| Crystal | Case | Method | Remark | Result |
|---|---|---|---|---|
| amorphous InGaZnO_x (In/Ga/Zn molar ratio 1/1/4) | O atom (bonded to 1 In and 3 Zn; 3.03 Å from the defect) at an O vacancy (charge +2; the missing O was bonded to 1 Ga and 3 Zn; nearest metals Zn at 1.8 Å, Zn at 2.3 Å, Zn at 2.3 Å, Ga at 2.3 Å and Ga at 3.2 Å) | LAK on r²SCAN geometries | such values missed their lab check; a learned potential made the glass; includes a lasting rearrangement of the glass | quadrupole coupling C_Q of ¹⁷O 3.57 MHz |
| reaction Mo((CH3)3CN)2(N(CH3)2)2(NH2)* + H* → Mo((CH3)3CN)2(N(CH3)2)(NH2)* + HN(CH3)2* on Mo/N-terminated β-Mo2N(001) | - | harmonic transition-state theory on rev-vdW-DF2 | this method missed its lab check on barriers | log10 of the forward rate constant in s⁻¹ (200 °C, per site at unit coverages) 0.2; log10 of the forward rate constant in s⁻¹ (300 °C, per site at unit coverages) 2.6; log10 of the forward rate constant in s⁻¹ (400 °C, per site at unit coverages) 4.2; log10 of the backward rate constant in s⁻¹ (300 °C, per site at unit coverages) -12.6 |